Computed values

With r²SCAN, we obtain for Cu2 Se3 Te1 [Cc] a formation energy from the elements of -0.08 eV/atom.
Calculations on Au2 Cu2 In5 Sn3 [Fmm2] with BEEF-vdW (remark: doubtful: it includes the strain energy of another functional's geometry) yield a formation energy from the elements of -0.03 eV/atom.
With HSE, we obtain for Cu8 Fe1 [I4/mmm] (remark: not the ground state; doubtful: it includes the strain energy of another functional's geometry) a formation energy from the elements of 0.07 eV/atom.
With OFR2, we obtain for Al1 Ca1 Ga2 In1 Ir1 [Pmma] (remark: doubtful: it includes the strain energy of another functional's geometry) a formation energy from the elements of -0.52 eV/atom.
Calculations on B3 Fe4 [C2/c] with GGA-PBEsol yield a formation energy from the elements of -0.39 eV/atom.
Calculations on C2 Si1 Ti6 [P-6] with MS-PBEl yield a formation energy from the elements of -0.50 eV/atom.
Calculations on Cu10Hg4AlGa [Cmmm] with HSE yield a formation energy from the elements of -0.03 eV/atom.
Calculations on Bi6Se2S4Te3 [Cm] with rev-vdW-DF2 yield a formation energy from the elements of -0.32 eV/atom.
Calculations on As4 Ga5 In3 P4 [Cm] with MACE-MPA-0+D3(BJ) (machine-learned potential) yield a formation energy from the elements of -0.27 eV/atom.
With HSE06+D3(BJ), we obtain for Hf2 Nb1 S8 Zr1 [Pm] (remark: doubtful: it includes the strain energy of another functional's geometry) a formation energy from the elements of -1.66 eV/atom.
Calculations on Al4 Cu1 Pt1 [C2/m] with PET-OMAD-S (machine-learned potential) yield a formation energy from the elements of -0.51 eV/atom.
Calculations on Al1 Cd1 Cu1 S3 [Cm] with GGA-PBEsol yield a formation energy from the elements of -0.75 eV/atom.
Calculations on As1 Ba3 Bi1 S8 [P3m1] with MS1 yield a formation energy from the elements of -1.08 eV/atom.
With PET-OMat-S (machine-learned potential), we obtain for Cr1 N6 Ta2 W3 [C2/m] a formation energy from the elements of -0.55 eV/atom.
With r²SCAN+D3(BJ), we obtain for PdZrAs2 [P4/nmm] a formation energy from the elements of -0.85 eV/atom.
With HSE, we obtain for Rb2ScAgF6 [R-3] a formation energy from the elements of -3.10 eV/atom.
Calculations on Br6 Cs1 Pb1 Tl1 [P312] with HSE yield a formation energy from the elements of -1.09 eV/atom.
Calculations on Rb4Mg4BiAs3 [I4mm] with HSE yield a formation energy from the elements of -0.70 eV/atom.
With PET-OMAD-S (machine-learned potential), we obtain for Ge2 In3 Ru1 Y3 [P-62m] a formation energy from the elements of -0.67 eV/atom.
With LDA, we obtain for Si4C3Ge [Pmn21] (remark: doubtful: it includes the strain energy of another functional's geometry) a formation energy from the elements of 0.12 eV/atom.
Calculations on Cd4 S1 Se4 Zn1 [R3m] with GGA-PBEsol yield a formation energy from the elements of -0.59 eV/atom.
Calculations on Ag2 La3 Zn1 [P4/mmm] with GGA-PBEsol yield a formation energy from the elements of -0.25 eV/atom.
With PET-MAD-S 1.6 (machine-learned potential), we obtain for Hf1 Pt1 Zn1 [Cmcm] a formation energy from the elements of -0.92 eV/atom.
Calculations on Ge4 Nb3 Ti2 Zr1 [Amm2] with WC (remark: doubtful: it includes the strain energy of another functional's geometry) yield a formation energy from the elements of -0.65 eV/atom.